DFT results

Crystal; Space group; Case; Method; Remark; Result
Mo2Pd3; Cmcm; -; DFT (PBE); doubtful: the average over energy may be far from the value at the Fermi level itself, and can even change the other way; density of states within about 0.4 eV of the Fermi energy 0.845 states/eV per atom
InLiO; P4/mmm, #123; -; DFT (PBEsol); -; density of states within about 0.4 eV of the Fermi energy 0.164 states/eV per atom
SnGeSi; Pmm2, #25; [001] axis strained uniaxially by +0.75%; r2SCAN meta-GGA; -; "density of states within about 0.4 eV of the Fermi energy 0.073 states/eV per atom; strain energy E_s 0.353 meV/atom; uniaxial stress (tension positive) 0.638 GPa"
Nb3WO8; P2/m; +2% biaxial strain in the (001) plane; SCAN; -; density of states within about 0.4 eV of the Fermi energy 0.441 states/eV per atom
NbW3Se6Te2; Pm, #6; [010] axis strained uniaxially by -1.6%; PBE+D3(BJ); doubtful; density of states within about 0.4 eV of the Fermi energy 0.291 states/eV per atom
In3NPAs; Cm; -; DFT (PBEsol); -; density of states within about 0.4 eV of the Fermi energy 0.143 states/eV per atom
ordered Hf0.625Ti0.375N; C2/m, #12; +3.6% [010]/[001] shear strain; AM05; -; density of states within about 0.4 eV of the Fermi energy 0.353 states/eV per atom
ZrSn3Se5Te3; P3m1, #156; lattice parameters set to ZrPt3Se5Te3 values; DFT-LDA; doubtful: the average over energy may be far from the value at the Fermi level itself, and can even change the other way; density of states within about 0.4 eV of the Fermi energy 0.428 states/eV per atom
Ta2NbPS10; Pmm2, #25; pressure: 0.5 GPa; DFT (PBEsol); doubtful: the cell's symmetry or starting geometry may have kept it from a lower structure; density of states within about 0.4 eV of the Fermi energy 0.423 states/eV per atom
Nb2WMoS8; Cm, #8; -3.6% (100) biaxial strain; PBE+D3(BJ); doubtful; density of states within about 0.4 eV of the Fermi energy 0.447 states/eV per atom
Ta3AlC2; P63/mmc; +1.5% biaxial strain in the (10-10) plane, other dimensions held; DFT (PBEsol); -; "density of states within about 0.4 eV of the Fermi energy 0.211 states/eV per atom; strain energy E_s 9.940 meV/atom; mean biaxial stress (tension positive) 7.928 GPa"
GaSb (gallium antimonide); Pmmn, #59; -; DFT-LDA; doubtful: the cells may differ in a second way, such as a distortion that only some of them made, so their differences needn't come from the stated change; density of states within about 0.4 eV of the Fermi energy 0.488 states/eV per atom
NbMoSSe3; P3m1, #156; -; GFN1-xTB (tight binding); doubtful: it relaxed to a cell whose proportions differ from the given one's by over 8%; density of states within about 0.4 eV of the Fermi energy 0.586 states/eV per atom
Hf3TaNb2C6; P-3m1, #164; +1.2% (11-20) biaxial strain; DFT (PBE); -; "density of states within about 0.4 eV of the Fermi energy 0.299 states/eV per atom; strain energy E_s 5.839 meV/atom; mean biaxial stress (tension positive) 7.024 GPa"
HfZr2N3; C2/m, #12; ordering with C2/m symmetry, 50% of pairs unlike; DFT (PBEsol); -; "density of states within about 0.4 eV of the Fermi energy 0.303 states/eV per atom; ΔE relative to the C2/m ordered structure (44% unlike pairs) 3.252 meV/atom"
Ti3NbO8; P2/m; -1.5% biaxial strain in the (100) plane; DFT (PBE); doubtful; density of states within about 0.4 eV of the Fermi energy 0.309 states/eV per atom